First-principles data

At the optB86b-vdW on r²SCAN geometries level, Pd_Al in Al₂Au [Fm-3m, cubic] (remark: not checked against measurements) shows a solution energy of Pd relative to bulk Pd and bulk Al of 0.44 eV.
According to RPBE on r²SCAN geometries, Nbᵢ in Si₃Ti₅ [P6₃/mcm, hexagonal] (remark: not checked against measurements; it pushes an atom of Ti off its site) has a heat of solution of Nb from bulk niobium of 2.79 eV.
According to optB86b-vdW on r²SCAN geometries, substitutional vanadium on the silicon site in MoSi₂ [I4/mmm, tetragonal] (remark: not checked against measurements; may not be converged with the cell's size) has a solution energy of V relative to bulk V and bulk Si of 1.82 eV.
According to optB86b-vdW on r²SCAN geometries, Sb_Si in RhSi [Pnma, orthorhombic] (remark: not checked against measurements) has a solution energy of Sb relative to bulk Sb and bulk Si of 1.37 eV.